crystal, symmetry, case, method, result
Mg1 Mn2 O6 Sn1, R3, "H on the O site (H_O) (site 1 of 2), 1 in 24", DFT-HSE06, lattice parameter along the a axis 5.173 angstrom; lattice constant c 14.08 angstrom; avg. dopant–NN distance (4 neighbors) 2.181 angstrom; ΔV_atom/V_atom 0.567 %
Mo1 Se1 Te3 W1, -, "Bi on the Te site (Bi_Te) (site 1 of 3) in a sheet, 1 in 18", DFT-r2SCAN, lattice parameter along the a axis 3.493 angstrom; b-axis length 6.053 angstrom; z_max − z_min of the atomic positions 3.847 angstrom; avg. dopant–NN distance (3 neighbors) 2.859 angstrom; relative change in area per atom -0.144 %
Ca6 Sn1 Zn5, Immm, -, DFT-PBEsol, lattice parameter along the a axis 5.110 angstrom; b-axis length 7.392 angstrom; lattice constant c 15.38 angstrom; volumetric mass density 3.922 g cm⁻³; mean NN distance 3.123 angstrom; average distance between Ca and its 14 nearest neighbours 3.366 angstrom
O6 Rh1 Sr3 Y1, R-3c, "Mn on the Rh site (Mn_Rh), 1 in 4", DFT-HSE06, lattice parameter along the a axis 9.775 angstrom; lattice constant c 11.31 angstrom; avg. dopant–NN distance (6 neighbors) 2.050 angstrom; ΔV_atom/V_atom 0.216 %
Cu1 O5 Ti2, C2/c, -, DFT-r2SCAN, lattice parameter along the a axis 10.35 angstrom; b-axis length 4.993 angstrom; lattice constant c 6.898 angstrom
γ-InSe, R3m, "Nb substituting for In (site 2 of 2), 1 in 14", r²SCAN+D3(BJ), lattice parameter along the a axis 4.025 angstrom; lattice constant c 25.09 angstrom; avg. dopant–NN distance (4 neighbors) 2.613 angstrom; ΔV_atom/V_atom -0.737 %
ZrSe3, P21/m, "Pt substituting for Zr, 12.5% Pt", r²SCAN+rVV10, lattice parameter along the a axis 5.339 angstrom; b-axis length 3.807 angstrom; lattice constant c 9.648 angstrom; avg. dopant–NN distance (8 neighbors) 2.853 angstrom; ΔV_atom/V_atom 1.348 %
Co1 Ge1 Hf1, P-62c, -, DFT-PBEsol, lattice parameter along the a axis 6.633 angstrom; lattice constant c 6.922 angstrom
AuCuSn2, P3m1, "Sb substituting for Sn (site 1 of 8), 1 in 24", DFT-r2SCAN, lattice parameter along the a axis 4.259 angstrom; lattice constant c 21.11 angstrom; avg. dopant–NN distance (6 neighbors) 2.798 angstrom; ΔV_atom/V_atom 0.174 %
Co1 Ni7, P-6m2, -, DFT-r2SCAN, lattice parameter along the a axis 4.917 angstrom; lattice constant c 4.033 angstrom
Ag3 Ca1 Ga2, P6/mmm, "Al on the Ga site (Al_Ga), 1 in 12", DFT-r2SCAN, lattice parameter along the a axis 5.650 angstrom; lattice constant c 4.297 angstrom; avg. dopant–NN distance (6 neighbors) 2.695 angstrom; ΔV_atom/V_atom -0.115 %
Ca2 In8 Pd1, P4/mmm, -, DFT-PBEsol, lattice parameter along the a axis 4.667 angstrom; lattice constant c 12.01 angstrom